With DFT-PBEsol, we obtain for O diffusion along the Σ11 [1-10] symmetric tilt boundary with a (113) boundary plane in fcc Ir (remark: the same calculation in r2SCAN missed its lab check) an activation energy including any defect formation (along [1-10]) of 1.60 eV, an activation energy including any defect formation (along [33-2]) of 2.37 eV, an activation energy in the easiest direction minus the bulk's of -1.05 eV and an activation energy in the easiest direction minus the bulk's, plus the segregation energy of -1.77 eV.
With DFT-PBEsol, we obtain for F diffusion along the bcc-W Σ13 (431)[-111] symmetrical tilt grain boundary (remark: the same calculation in r2SCAN missed its lab check) an activation energy including any defect formation (along [-111]) of 0.61 eV, an activation energy including any defect formation (along [2-57]) of 2.23 eV, an activation energy in the easiest direction minus the bulk's of -0.43 eV and an activation energy in the easiest direction minus the bulk's, plus the segregation energy of -3.22 eV.
Calculations on Bi diffusion along the Σ5 (310)[001] symmetric tilt grain boundary in fcc Cu with RPBE (remark: the same calculation in r2SCAN missed its lab check) yield an activation energy including any defect formation (along [001]) of 1.64 eV, an activation energy including any defect formation (along [1-30]) of 1.80 eV, an activation energy in the easiest direction minus the bulk's of 0.38 eV and an activation energy in the easiest direction minus the bulk's, plus the segregation energy of -1.08 eV.
Calculations on F diffusion along the coincidence interface of Ir(111) with Ta-terminated WC-type TaN(0001) (16:13 lattice match, 13.9° rotation, strains of 2.7% and 2.7% in TaN) with RPBE (remark: the same calculation in r2SCAN missed its lab check; an idealized interface) yield an activation energy including any defect formation (along [-101]) of 3.46 eV and an activation energy including any defect formation (along [1-21]) of 3.46 eV.
With RPBE, we obtain for C grain-boundary diffusion in the (11-24)[1-100] symmetric tilt GB of HCP Ru (remark: the same calculation in r2SCAN missed its lab check) an activation energy including any defect formation (along [1-100]) of 1.55 eV, an activation energy including any defect formation (along [22-4-3]) of 1.25 eV, an activation energy in the easiest direction minus the bulk's of -0.15 eV and an activation energy in the easiest direction minus the bulk's, plus the segregation energy of -1.40 eV.
Calculations on Si diffusion along the bcc Mo Σ5[001](210) STGB with DFT (r2SCAN) (remark: this method missed its lab check; may depend on the cell's width) yield an activation energy including any defect formation (along [1-20]) of 3.86 eV, an activation energy in the easiest direction minus the bulk's of -1.39 eV and an activation energy in the easiest direction minus the bulk's, plus the segregation energy of -2.79 eV.
With DFT (r2SCAN), we obtain for Pd diffusion along the Σ5 (310)[001] symmetric tilt grain boundary in fcc Rh (remark: this method missed its lab check; may depend on the cell's width) an activation energy including any defect formation (along [001]) of 1.71 eV, an activation energy including any defect formation (along [1-30]) of 1.78 eV, an activation energy in the easiest direction minus the bulk's of -1.85 eV and an activation energy in the easiest direction minus the bulk's, plus the segregation energy of -2.23 eV.
Calculations on interfacial diffusion of Si along the Ti-terminated Ir(111)–TiN(111) coincidence boundary (16:13 lattice match, 13.9° rotation, strains of 0.8% and 0.8% in TiN) with RPBE (remark: the same calculation in r2SCAN missed its lab check; an idealized interface; metastable, as the host can rebuild around the defect) yield an activation energy including any defect formation (along [-101]) of 2.81 eV, an activation energy including any defect formation (along [1-21]) of 2.81 eV, an activation energy in the easiest direction minus the bulk's of -0.18 eV and an activation energy in the easiest direction minus the bulk's, plus the segregation energy of -0.27 eV.
With RPBE, we obtain for Be diffusion along the coincidence interface of Rh(111) with Ti-terminated TiN(111) (matched at 16:13 surface cells, rotated by 13.9°, TiN strained by -0.4% and -0.4%) (remark: the same calculation in r2SCAN missed its lab check; an idealized interface) an activation energy including any defect formation (along [-101]) of 2.38 eV and an activation energy including any defect formation (along [1-21]) of 2.38 eV.
With DFT (r2SCAN), we obtain for N diffusion along the coincidence interface of Ru(0001) with TiN(001) (16:11 lattice match, 4.3° rotation, strains of 3.1% and -0.2% in TiN) (remark: this method missed its lab check; an idealized interface) an activation energy including any defect formation (along [2-1-10]) of 1.47 eV, an activation energy including any defect formation (along [01-10]) of 1.47 eV, an activation energy in the easiest direction minus the bulk's of 0.46 eV and an activation energy in the easiest direction minus the bulk's, plus the segregation energy of -0.85 eV.
With DFT (r2SCAN), we obtain for interphase-boundary diffusion of O along coincidence-matched Ir(111)/β-Si3N4(0001) (25:3 lattice match, 30° rotation, strains of 3.2% and 3.2% in Si3N4) (remark: this method missed its lab check; an idealized interface; metastable, as the host can rebuild around the defect; some host atoms leave their sites in the lowest form) an activation energy including any defect formation (along [-101]) of 2.87 eV, an activation energy including any defect formation (along [1-21]) of 2.87 eV, an activation energy in the easiest direction minus the bulk's of 0.00 eV and an activation energy in the easiest direction minus the bulk's, plus the segregation energy of -3.92 eV.
With DFT (r2SCAN), we obtain for O diffusion along the coincidence interface of Ir(111) with Si-terminated 3C-SiC(111) (4:3 lattice match, 30° rotation, strains of 1.9% and 1.9% in SiC) (remark: this method missed its lab check; an idealized interface) an activation energy including any defect formation (along [-101]) of 1.91 eV, an activation energy including any defect formation (along [1-21]) of 1.91 eV, an activation energy in the easiest direction minus the bulk's of -0.95 eV and an activation energy in the easiest direction minus the bulk's, plus the segregation energy of -3.39 eV.
Calculations on Al diffusion along the coincidence interface of Rh(111) with Al-terminated α-Al2O3(0001) (3:1 lattice match, 30° rotation, strains of -2.2% and -2.2% in Al2O3) with RPBE (remark: the same calculation in r2SCAN missed its lab check; an idealized interface; the cell's two interfaces act on each other across the thin layer) yield an activation energy including any defect formation (along [-101]) of 1.66 eV, an activation energy including any defect formation (along [1-21]) of 1.66 eV, an activation energy in the easiest direction minus the bulk's of -1.55 eV and an activation energy in the easiest direction minus the bulk's, plus the segregation energy of -1.90 eV.
With DFT (r2SCAN), we obtain for N diffusion along the coincidence interface of Rh(111) with N-terminated wurtzite AlN(000-1) (4:3 lattice match, 30° rotation, strains of -0.1% and -0.1% in AlN) (remark: this method missed its lab check; an idealized interface) an activation energy including any defect formation (along [-101]) of 1.18 eV, an activation energy including any defect formation (along [1-21]) of 1.18 eV, an activation energy in the easiest direction minus the bulk's of -0.06 eV and an activation energy in the easiest direction minus the bulk's, plus the segregation energy of -0.69 eV.
Calculations on Al diffusion along the coincidence interface of Cu(111) with two sheets of graphene (12:13 surface unit cell match, twist angle 16.1°, graphene strain -1.5% and -1.5%) with r2SCAN+rVV10 (remark: the same calculation in r2SCAN missed its lab check; an idealized interface) yield an activation energy including any defect formation (along [-101]) of 1.70 eV, an activation energy including any defect formation (along [1-21]) of 1.70 eV, an activation energy in the easiest direction minus the bulk's of -0.30 eV and an activation energy in the easiest direction minus the bulk's, plus the segregation energy of -0.39 eV.
With DFT (r2SCAN), we obtain for interphase-boundary diffusion of Ti along coincidence-matched Cu(111)/β-Si3N4(0001) (9:1 lattice match, 0° rotation, strains of -0.3% and -0.3% in Si3N4) (remark: this method missed its lab check; an idealized interface) an activation energy including any defect formation (along [-101]) of 1.46 eV and an activation energy including any defect formation (along [1-21]) of 1.46 eV.
Calculations on C diffusion along the coincidence interface of Cu(111) with Ti-terminated TiN(111) (matched at 4:3 surface cells, rotated by 30°, TiN strained by -2.4% and -2.4%) with RPBE (remark: the same calculation in r2SCAN missed its lab check; an idealized interface) yield an activation energy including any defect formation (along [-101]) of 0.84 eV, an activation energy including any defect formation (along [1-21]) of 0.84 eV, an activation energy in the easiest direction minus the bulk's of -0.22 eV and an activation energy in the easiest direction minus the bulk's, plus the segregation energy of -2.40 eV.
Calculations on interphase-boundary diffusion of Mn along coincidence-matched Rh(111)/β-Si3N4(0001) (25:3 lattice match, 30° rotation, strains of 2% and 2% in Si3N4) with DFT-PBEsol (remark: the same calculation in r2SCAN missed its lab check; an idealized interface) yield an activation energy including any defect formation (along [-101]) of 3.00 eV, an activation energy including any defect formation (along [1-21]) of 3.00 eV, an activation energy in the easiest direction minus the bulk's of -0.91 eV and an activation energy in the easiest direction minus the bulk's, plus the segregation energy of -1.17 eV.
With DFT (r2SCAN), we obtain for interfacial diffusion of F at the Mo(110)/TiN(111) coincidence interface with Ti-terminated TiN (14:13 lattice match, 0.8° rotation, strains of 0.2% and -2.7% in TiN) (remark: this method missed its lab check; an idealized interface) an activation energy including any defect formation (along [-111]) of 1.39 eV, an activation energy including any defect formation (along [1-12]) of 1.39 eV, an activation energy in the easiest direction minus the bulk's of 0.82 eV and an activation energy in the easiest direction minus the bulk's, plus the segregation energy of -2.22 eV.